## WO₂F (C2/c)
r2SCAN+U results
m_e* along c: 0.32 mₑ
electron m* (∥ b): 0.32 mₑ

## Pb₈O₅(AsO₄)₂ (C2/m)
r2SCAN results
conduction-band effective mass at 19° from the c axis: 0.30 mₑ
electron m* (∥ b): 0.39 mₑ
electron effective mass m* along a direction tilted 19° from the reciprocal axis a*: 0.41 mₑ